Simulation summary

Q: What does r²SCAN give for rhombohedral CaN2V2 (R-3m, No. 166)?
A: The largest atomic moment is 0.77 μB, the magnetisation is 0.00 T, the size of the spin polarisation at Fermi level is 0.0 % and the lead of parallel spins over the best other order is -5 meV per magnetic atom.

Q: What does r2SCAN+U+rVV10 give for monoclinic MnO2Rb (P2_1/m, No. 11)?
A: The largest atomic moment is 3.29 μB, the magnetisation is 0.00 T and the lead of parallel spins over the best other order is -47 meV per magnetic atom.

Task: estimate the r2SCAN+U result for orthorhombic CoF4Rb (Aem2, No. 39).
Answer: largest atomic moment 3.08 μB, magnetisation 0.00 T and lead of parallel spins over the best other order -111.1 meV per magnetic atom

Q: What does r²SCAN give for BaFe2N3 (Cmc21) (remark: the magnetic order is undecided)?
A: The largest atomic moment is 3.02 μB, the magnetisation is 0.14 T, the size of the spin polarisation at Fermi level is 78 % and the lead of parallel spins over the best other order is -440 meV per magnetic atom.